Simulation summary

At the r2SCAN+rVV10 shifted to the HSE06 gap level, C16H14N4O5 (space group P-1) shows a direct absorption onset at α = 1 μm⁻¹ of 3.50 eV, a computed E_onset − Eg of 0.10 eV, a direct absorption onset at α = 10 μm⁻¹ of 3.75 eV, an α_dir(589 nm) of 0.00 per μm and a limiting efficiency of a 0.5-micrometre-thick solar cell based on the direct absorption spectrum of 1.3 %.

At the DFT (r2SCAN) level, Nb6NiRu (space group I4/mmm) shows a mean Nb Bader volume of 16.2 Å3, a mean Ni Bader volume of 15.3 Å3 and a mean Ru Bader volume of 20.2 Å3.

According to r2SCAN+rVV10, Bi2ZnTiO6 (space group P4mm, no. 99) has a minimum Ti–O interatomic distance of 1.70 angstrom, a minimum Zn–O interatomic distance of 1.93 angstrom and a minimum Bi–O interatomic distance of 2.22 angstrom.

According to r2SCAN+rVV10, Cs2NaPCl6 (space group Fm-3m, no. 225) has a mean net atomic charge of Cs from Bader analysis of 0.87 e, a mean net atomic charge of Na from Bader analysis of 0.88 e, a mean net atomic charge of P from Bader analysis of 1.23 e and a mean net atomic charge of Cl from Bader analysis of -0.64 e.